Calculated properties

According to r²SCAN+rVV10, Hf₂GaC (space group P6₃/mmc) (temperature: 300) has a share of the heat-carrying phonons' scattering that is by four-phonon collisions at 300 K by the Boltzmann equation in r2SCAN of 7.1 % and a free path beyond which half of the heat is carried at 300 K by the Boltzmann equation in r2SCAN of 59.3 nm.
At the r2SCAN level, Cu₂HgGeTe₂Se₂ (space group C2) shows a share of the heat-carrying phonons' scattering that is by four-phonon collisions at 300 K by the Boltzmann equation in r2SCAN of 20.1 % and a free path beyond which half of the heat is carried at 300 K by the Boltzmann equation in r2SCAN of 75.3 nm.
At the r²SCAN+rVV10 level, cubic trimagnesium diphosphide shows a share of the heat-carrying phonons' scattering that is by four-phonon collisions at 300 K by the Boltzmann equation in r2SCAN of 3.9 %.
At the r²SCAN+rVV10 level, Gd2SnI2 (space group R-3m) (temperature: 300) shows a share of the heat-carrying phonons' scattering that is by four-phonon collisions at 300 K by the Boltzmann equation in r2SCAN of 12.0 % and a free path beyond which half of the heat is carried at 300 K by the Boltzmann equation in r2SCAN of 32.1 nm.
According to r2SCAN, GdMgScO4 (space group Pnma) (temperature: 300) has a share of the heat-carrying phonons' scattering that is by four-phonon collisions at 300 K by the Boltzmann equation in r2SCAN of 7.0 % and a free path beyond which half of the heat is carried at 300 K by the Boltzmann equation in r2SCAN of 16.5 nm.
At the r2SCAN level, Ga₆As (space group R-3m) (temperature: 300) shows a share of the heat-carrying phonons' scattering that is by four-phonon collisions at 300 K by the Boltzmann equation in r2SCAN of 12.6 % and a free path beyond which half of the heat is carried at 300 K by the Boltzmann equation in r2SCAN of 111.0 nm.
At the r²SCAN+rVV10 level, Ag₂HgSnTe₄ (space group I-4) (temperature: 300) shows a share of the heat-carrying phonons' scattering that is by four-phonon collisions at 300 K by the Boltzmann equation in r2SCAN of 36.6 % and a free path beyond which half of the heat is carried at 300 K by the Boltzmann equation in r2SCAN of 17.7 nm.
According to r2SCAN, iron orthotantalate (FeTaO₄) (space group P2/c) (temperature: 300) has a share of the heat-carrying phonons' scattering that is by four-phonon collisions at 300 K by the Boltzmann equation in r2SCAN of 4.3 % and a free path beyond which half of the heat is carried at 300 K by the Boltzmann equation in r2SCAN of 40.5 nm.
At the r2SCAN level, Y₂CTe (space group R-3m) (temperature: 300) shows a share of the heat-carrying phonons' scattering that is by four-phonon collisions at 300 K by the Boltzmann equation in r2SCAN of 7.3 % and a free path beyond which half of the heat is carried at 300 K by the Boltzmann equation in r2SCAN of 16.3 nm.
According to r²SCAN+D4, La₂RhBr₂ (space group P-3m1) (temperature: 300) has a share of the heat-carrying phonons' scattering that is by four-phonon collisions at 300 K by the Boltzmann equation in r2SCAN of 9.2 % and a free path beyond which half of the heat is carried at 300 K by the Boltzmann equation in r2SCAN of 12.0 nm.
At the r2SCAN level, Cu3AlSe4 (space group I-42m) (temperature: 300, grain: 1) shows a share of the heat-carrying phonons' scattering that is by four-phonon collisions at 300 K by the Boltzmann equation in r2SCAN of 18.2 % and a free path beyond which half of the heat is carried at 300 K by the Boltzmann equation in r2SCAN of 136.7 nm.
At the r2SCAN level, Cd₃MnTe₄ (space group I-42m) (temperature: 300, grain: 50) shows a share of the heat-carrying phonons' scattering that is by four-phonon collisions at 300 K by the Boltzmann equation in r2SCAN of 28.0 %, a free path beyond which half of the heat is carried at 300 K by the Boltzmann equation in r2SCAN of 216.6 nm and a share of the lattice thermal conductivity in r2SCAN at 300 K that is left in grains of 50 nm of 32.1 %.
At the r2SCAN level, orthorhombic gadolinium orthoaluminate (temperature: 300, grain: 20) shows a share of the heat-carrying phonons' scattering that is by four-phonon collisions at 300 K by the Boltzmann equation in r2SCAN of 4.6 % and a free path beyond which half of the heat is carried at 300 K by the Boltzmann equation in r2SCAN of 81.7 nm.
According to r2SCAN, La₂GeH₂ (space group P-3m1) (temperature: 300) has a share of the heat-carrying phonons' scattering that is by four-phonon collisions at 300 K by the Boltzmann equation in r2SCAN of 8.0 % and a free path beyond which half of the heat is carried at 300 K by the Boltzmann equation in r2SCAN of 26.7 nm.
At the r2SCAN level, GeMoO4 (space group C2/m) (temperature: 300) shows a share of the heat-carrying phonons' scattering that is by four-phonon collisions at 300 K by the Boltzmann equation in r2SCAN of 2.6 % and a free path beyond which half of the heat is carried at 300 K by the Boltzmann equation in r2SCAN of 71.3 nm.
At the r2SCAN level, Pm2SiO4Se (space group Pbcm) (temperature: 300) shows a share of the heat-carrying phonons' scattering that is by four-phonon collisions at 300 K by the Boltzmann equation in r2SCAN of 4.7 % and a free path beyond which half of the heat is carried at 300 K by the Boltzmann equation in r2SCAN of 13.6 nm.